{"formula": "amorphous Al2O3 with 7.2 OH per nm² after the reaction O-H* + CoCp(CO)2 → O-Co(CO)2* + CpH", "case": "reaction Co(CO)2* + H2 → CoH(CO)2* + H* (with that H on an atom that held the fragment), A = 1.11 nm², P = 10 Pa", "xc": "transition-state theory on HSE06-D3(BJ)//r2SCAN+rVV10", "remark": "not checked against measurements; one patch of a glass that a learned potential made; the slab has a lower form; with estimated vibrations", "base-10 logarithm of the unimolecular rate constant from the adsorbed state in s⁻¹ at 250 °C": 2.9}
{"formula": "amorphous MoO3 with 4.1 OH per nm² (a model of molybdenum's native oxide), carrying the product of O-H* + Ru(C6H6)(chd) → O-Ru(C6H6)(chd·H)*", "case": "H2 adsorbed, lateral cell area: 1.46 nm²", "xc": "transition-state theory on optB88-vdW//r2SCAN+rVV10", "remark": "not checked against measurements; one patch of a glass that a learned potential made; the precursor's own reaction is doubtful", "150 °C rate constant for desorption as the intact molecule, as log10(k/s⁻¹)": 12.9, "250 °C rate constant for desorption as the intact molecule, as log10(k/s⁻¹)": 13.0, "450 °C rate constant for desorption as the intact molecule, as log10(k/s⁻¹)": 13.2}
{"formula": "bare tungsten(110)", "case": "reaction SiMe2(tBu)(NMe2) → C8H20NSi* + H* (by C-H scission; SiMe2(tBu)(NMe2) = (tert-butyl)(dimethylamino)dimethylsilane), A = 1.13 nm², P = 10 Pa", "xc": "transition-state theory on rev-vdW-DF2//r2SCAN+rVV10", "remark": "this method missed its lab check on sticking probabilities", "activation energy for reaction out of the adsorbed state from the Arrhenius equation at 250 °C [eV]": 0.26, "base-10 logarithm of the unimolecular rate constant from the adsorbed state in s⁻¹ at 250 °C": 10.0, "log10(k_−1/s⁻¹) for the reverse step at 250 °C": 0.1, "log10 of the reactive sticking coefficient at 250 °C": -1.3}
{"formula": "β-Si3N4(0001) with 6.0 OH and 6.0 NH per nm²", "case": "MoCl5 adsorbed on a full inhibitor layer of bis(dimethylamino)dimethylsilane (bound by SiMe2(NMe2)2 + H* → SiC4H12N* + C2H7N; 2.0 per nm²), 1.50 nm² cell, gas at 10 Pa", "xc": "transition-state theory on HSE06-D3(BJ)//r2SCAN+rVV10", "remark": "not checked against measurements; the slab has a lower form; with estimated vibrations", "log₁₀ of the equilibrium fractional surface coverage of the undissociated molecule at 400 °C, reactions excluded": -9.2}
{"formula": "bare ruthenium(0001)", "case": "bis(ethylcyclopentadienyl)ruthenium adsorbed on a full inhibitor layer of butylsilane (bound by SiH3(nBu) → SiC4H10* + H2; 6.3 per nm²), less one molecule per cell,, lateral cell area: 1.57 nm²", "xc": "transition-state theory on r2SCAN+rVV10", "remark": "not checked against measurements; the reference layer relaxed to a lower form; with estimated vibrations", "150 °C rate constant for desorption as the intact molecule, as log10(k/s⁻¹)": 11.9}
{"formula": "chlorinated (-111) face of monoclinic-phase HfO2 with 2.3 singly coordinated and 6.9 bridging Cl ligands per nm²", "case": "reaction Mo(CO)6 → Mo(CO)5* + CO, lateral cell area: 1.31 nm²", "xc": "HSE06-D3(BJ)//r2SCAN+rVV10", "remark": "r2SCAN+rVV10 missed its lab check on barriers; includes the strain of a crowded layer", "ETS − EIS, with the adsorbed state as initial state (IS) [eV]": 1.42, "ΔETS (vs. separated reactants) [eV]": 0.80}
{"formula": "wurtzite CoO(0001) with 5.7 bridging OH per nm² (a model of cobalt's native oxide)", "case": "reaction Ru(cymene)(chd) → C16H21Ru* + H* (by C-H scission, and then H2O leaves to the gas, taking the surface's OH with it; Ru(cymene)(chd) = (1,3-cyclohexadiene)(p-cymene)ruthenium), 1.40 nm² cell, gas at 10 Pa", "xc": "transition-state theory on optB88-vdW//r2SCAN+rVV10", "remark": "r2SCAN+rVV10 missed its lab check on sticking probabilities; a lower path may exist; an upper limit; this method nearly closes the oxide's gap; with estimated vibrations", "log10 of the net rate per site in s⁻¹ at 150 °C, ignoring competing reactions": -3.1, "log10 of the net rate per site in s⁻¹ at 250 °C, ignoring competing reactions": -2.8, "log10 of the net rate per site in s⁻¹ at 350 °C, ignoring competing reactions": -2.7, "log10 of the net rate per site in s⁻¹ at 450 °C, ignoring competing reactions": -2.7}
{"formula": "bare (100) face of TiN", "case": "reaction TiI4 → TiI3* + I* at a full inhibitor layer of butanethiol (bound by BuSH → C4H9S* + ½ H2; 5.6 per nm²), less one molecule per cell,, A = 1.78 nm², P = 10 Pa", "xc": "transition-state theory on optB88-vdW//r2SCAN+rVV10", "remark": "not checked against measurements; the inhibitors move aside, over an unknown barrier; the reference layer relaxed to a lower form; with estimated vibrations", "activation energy for reaction out of the adsorbed state from the Arrhenius equation at 400 °C [eV]": 1.41, "base-10 logarithm of the unimolecular rate constant from the adsorbed state in s⁻¹ at 400 °C": 1.7, "log10(k_−1/s⁻¹) for the reverse step at 400 °C": 8.5, "log10 of the forward rate per site in s⁻¹ at 400 °C, ignoring the reverse reaction": -7.3}
{"formula": "amorphous SiO2 with 4.1 OH per 100 Å² of surface", "case": "reaction O-[C3H9Si]* + Si(NCO)4 → O-Si(NCO)3* + [C3H9Si]NCO at a full inhibitor layer of (dimethylamino)trimethylsilane (bound by SiMe3(NMe2) + H* → SiC3H9* + C2H7N; 2.8 per nm²), less one molecule per cell,, lateral cell area: 1.45 nm²", "xc": "rev-vdW-DF2//r2SCAN+rVV10", "remark": "not checked against measurements; one patch of a glass that a learned potential made; the slab has a lower form", "ΔETS (vs. separated reactants) [eV]": 1.74, "ETS − EIS, with the adsorbed state as initial state (IS) [eV]": 2.48, "reaction energy to the adsorbed products, relative to the separated reactants [eV]": -0.27, "overall reaction energy, separated reactants to separated products [eV]": 0.00}
{"formula": "Si0.5Ge0.5(100)-(2×1) slab with one H adsorbed on each atom of the surface dimers", "case": "MoO2Cl2 adsorbed, lateral cell area: 1.22 nm²", "xc": "optB88-vdW//r2SCAN+rVV10", "remark": "not checked against measurements; one random arrangement of the alloy", "energy change on adsorption of the intact molecule (negative if bound) [eV]": -0.53}
{"formula": "pristine tetragonal W2N(001) adopting the β-Mo2N structure", "case": "reaction Ru(EtCp)2 → C14H17Ru* + H* (by C-H scission, on the surface's metal atoms; Ru(EtCp)2 = bis(ethylcyclopentadienyl)ruthenium), A = 1.46 nm², P = 10 Pa", "xc": "transition-state theory on optB88-vdW//r2SCAN+rVV10", "remark": "r2SCAN+rVV10 missed its lab check on sticking probabilities; crowded by its periodic images; its electronic state is in doubt; the slab has a lower form", "log10(k_−1/s⁻¹) for the reverse step at 250 °C": 6.6, "log10 of the reactive sticking coefficient at 250 °C": 0.0}
{"formula": "bare copper(111)", "case": "reaction Hf(MeCp)2Me2 → C14H19Hf* + H* (by C-H scission; Hf(MeCp)2Me2 = dimethylbis(methylcyclopentadienyl)hafnium) at a full inhibitor layer of butanethiol (bound by BuSH → C4H9S* + ½ H2; 6.1 per nm²), less one molecule per cell,, lateral cell area: 1.48 nm²", "xc": "r2SCAN+rVV10", "remark": "an unconfirmed saddle", "Bader charge on the reacting C atom in the transition state [e]": -0.07, "Bader charge on the reacting H atom in the transition state [e]": -0.21}
{"formula": "amorphous Ta2O5 with 4.7 OH per nm², carrying the product of O-H* + RuCpEt(CO)2 → O-Ru(C5H5)(CO)2* + C2H6", "case": "reaction Ru(C5H5)(CO)2* + H2 → RuH(CO)2* + CpH, 1.27 nm² cell", "xc": "HSE06-D3(BJ)//r2SCAN+rVV10", "remark": "not checked against measurements; one patch of a glass that a learned potential made; the slab has a lower form", "overall reaction energy, separated reactants to separated products [eV]": 1.00}
{"formula": "hydroxylated monoclinic ZrO2(-111), with 4.5 bridging OH per nm², carrying the product of Ru(C6H6)(chd) → Ru(C6H6)* + chd", "case": "H2 adsorbed, A = 1.33 nm², P = 10 Pa", "xc": "transition-state theory on r2SCAN+rVV10", "remark": "not checked against measurements", "log₁₀ of the equilibrium fractional surface coverage of the undissociated molecule at 250 °C, reactions excluded": -8.1}
{"formula": "H-passivated Si(110) with a single H bonded to every outermost Si atom", "case": "tricarbonyl(trimethylenemethane)ruthenium adsorbed, lateral cell area: 1.25 nm²", "xc": "HSE06-D3(BJ)//r2SCAN+rVV10", "remark": "not checked against measurements", "energy change on adsorption of the intact molecule (negative if bound) [eV]": -0.45}
{"formula": "bare platinum(111)", "case": "reaction [C2H3O2]* + Hf(NMe2)4 → NMe2* + [C2H3O2]Hf(NMe2)3* (Hf(NMe2)4 = tetrakis(dimethylamido)hafnium) at a full inhibitor layer of acetic acid (bound by AcOH → C2H3O2* + ½ H2; 7.2 per nm²), A = 1.67 nm², P = 10 Pa", "xc": "transition-state theory on r2SCAN+rVV10", "remark": "not checked against measurements; a structure isn't fully relaxed; from a constrained structure, not a true saddle; with estimated vibrations", "base-10 logarithm of the Arrhenius A factor for reaction from the adsorbed precursor state in s⁻¹ at 250 °C": 9.2, "base-10 logarithm of the unimolecular rate constant from the adsorbed state in s⁻¹ at 250 °C": -21.0}